HSE06+D3 run on CdAs₂S₄ in #166 finished: ρ = 4.560 g/cm3, nearest-neighbor distance averaged over all atoms = 2.557 Å, lattice parameter a = 3.680 Å, c-axis lattice parameter = 36.37 Å, average As-site bond length (6 nearest neighbors) = 2.581 Å
DFT (r2SCAN) run on Zn3Al2O6 in R3m finished: ρ = 5.003 g/cm3, nearest-neighbor distance averaged over all atoms = 1.920 Å, lattice parameter a = 3.100 Å, c-axis lattice parameter = 41.40 Å, average Zn-site bond length (4 nearest neighbors) = 1.947 Å
DFT (r2SCAN) run on Sc₄Si₅Ge₃ in #8 finished: ρ = 4.277 g/cm3, nearest-neighbor distance averaged over all atoms = 2.609 Å, lattice parameter a = 7.542 Å, b = 7.413 Å, c-axis lattice parameter = 7.708 Å, interaxial angle β in the conventional cell = 104.1 deg
DFT (r2SCAN) run on Ni₉GaGe₂ in #139, ordering with I4/mmm symmetry, 67% of pairs unlike finished: ρ = 9.306 g/cm3, nearest-neighbor distance averaged over all atoms = 2.497 Å, lattice parameter a = 5.000 Å, c-axis lattice parameter = 21.22 Å
DFT (PBEsol) run on EuPdGe₃ in #107 finished: ρ = 8.102 g/cm3, nearest-neighbor distance averaged over all atoms = 2.608 Å, lattice parameter a = 4.421 Å, c-axis lattice parameter = 9.990 Å, average Pd-site bond length (5 nearest neighbors) = 2.459 Å; vs measured: a = 4.446, c = 10.153 Å (BaNiSi3 type)
DFT (PBEsol) run on NbRu₂Mg in #225 finished: ρ = 8.921 g/cm3, nearest-neighbor distance averaged over all atoms = 2.683 Å, lattice parameter a = 6.195 Å, average Mg-site bond length (8 nearest neighbors) = 2.683 Å
DFT (PBEsol) run on ScAlTa₂O₈ in #3 finished: ρ = 7.178 g/cm3, nearest-neighbor distance averaged over all atoms = 1.929 Å, lattice parameter a = 4.655 Å, b = 5.586 Å, c-axis lattice parameter = 4.998 Å, interaxial angle β in the conventional cell = 90.06 deg
DFT (r2SCAN) run on FePTe in P21/c finished: ρ = 7.159 g/cm3, nearest-neighbor distance averaged over all atoms = 2.329 Å, lattice parameter a = 6.048 Å, b = 5.938 Å, c-axis lattice parameter = 6.032 Å, interaxial angle β in the conventional cell = 113.3 deg